transition-state theory on PBEsol with r²SCAN+rVV10's prefactor run on single Ga adatom on clean GaN(10-10) (remark: the same calculation in r2SCAN+rVV10 missed its lab check on barriers) finished: rate per path of hopping in the second easiest direction (25 °C) = 7.3e-05 s⁻¹, rate per path of hopping in the second easiest direction (100 °C) = 0.17 s⁻¹, rate per path of hopping in the second easiest direction (250 °C) = 1100 s⁻¹, rate per path of hopping in the second easiest direction (400 °C) = 150000 s⁻¹